Simulation summary

crystal; space group; functional; electron effective mass [mₑ]
BaLaBS4; C2/m; DFT-PBEsol; 0.79